monoclinic Ba2Sb2O5 [P2_1/c], (001)-plane biaxial strain: +1% by PBE → energy relative to the unstrained cell 1.245 meV/atom, mean in-plane stress, positive in tension 1.224 GPa
trigonal Al3PAs2 [P3m1], same cell size and shape as Ga3PAs2 by PET-MAD-S 1.6 (machine-learned potential) → bulk modulus 74 GPa
Li2ZrF6 [P-31m], -0.5% biaxial strain in the (0001) plane by PBEsol (remark: doubtful) → hole mass (harmonic mean over directions) 4.062 m_e
hexagonal Fe2GeSi [P-6m2], (0001)-plane biaxial strain: +2% by PBEsol → strain normal to the (0001) plane -1.268 %
rock salt beryllium selenide by PBEsol → elastic Debye temperature 510.6 K
CrPCl, 2D sheet, uniaxially strained in-plane by +3%, normal to a shortest lattice vector by PBE (remark: doubtful) → ionization energy 6.3 eV
wurtzite cadmium monosulfide [P6_3mc] by r2SCAN+D3(BJ) → energy relative to the zinc blende structure -2.37 meV/atom
BaSrRu2O6 [Fm-3m], at 7.5 GPa by PBE → density of states within about 0.2 eV of the Fermi level 0.500 states/eV per atom, spin polarisation near the Fermi level 1.91 %, largest spin moment on one atom 0.880 μB